Calculated properties

Ag2CdSiS3Se (#8) was studied in MACE-MPA-0+D3(BJ) (machine-learned potential), where its energy of formation equals -0.46 eV/atom.

Within PET-MAD-S 1.6 (machine-learned potential), HfZrSe3 (R-3) is found to have an energy of formation of -1.52 eV/atom.

Within SevenNet-0 (machine-learned potential), Ca2CdSb2 (#62) is found to have an energy of formation of -0.82 eV/atom.

A 2D sheet of TlCl2Br (#8) (number of layers: 1) was studied in r2SCAN+D3(BJ), where its energy of formation equals -0.83 eV/atom.